First-principles data

r²SCAN run on monoclinic ordered Sc0.125Al0.875N (space group Cm, no. 8), lithium substitutional on scandium, alloy with an ordered atomic arrangement finished: distance from the Li atom to its nearest neighbour, N (charge +3) = 1.82 Å, displacement of the Li atom from the lattice site (charge +3) = 0.62 Å, distance from the Li atom to its nearest neighbour, N (charge 0) = 1.91 Å, displacement of the Li atom from the lattice site (charge 0) = 0.09 Å, distance from the Li atom to its nearest neighbour, N (charge -1) = 1.93 Å, displacement of the Li atom from the lattice site (charge -1) = 0.15 Å
r2SCAN+rVV10//rev-vdW-DF2 run on reaction Ni(iPr-amd)2(g) + 3/4 [AlH(CH3)2]2(g) → NiAl(s) + 1/2 Al(CH3)3(g) + 2 CH3CH(CH3)NC(CH3)NC(CH3)CH3(g) + H2(g) + 3/2 CH4(g), iPr-amd: N,N'-diisopropylacetamidinate (remark: this method missed its lab check, putting depositions too far uphill) finished: electronic reaction energy = -0.82 eV, reaction free energy with each gas at 1 bar (200 °C) = -3.44 eV, reaction free energy with each gas at 1 bar (300 °C) = -3.93 eV, reaction free energy with each gas at 1 bar (400 °C) = -4.41 eV
PBEsol run on a single Ta adatom on Au(111) under 3% of biaxial compression (remark: the same calculation in r2SCAN+rVV10 missed its lab check on metal adatoms; the adatom is metastable, as it's lower once it enters or rearranges the surface; functionals disagree on its spin) finished: adsorption energy from the free atom (negative if bound) = -4.956 eV
DD-RSH-CAM run on YAG (Y3Al5O12) (space group Ia-3d, no. 230), chromium substitutional on aluminum, substitutional site 16a, coordination number 6 with O ligands, mean bond length at the site 1.92 Å (remark: this method missed its lab check on levels) finished: emission width at 300 K (electron capture at charge +1) = 0.77 eV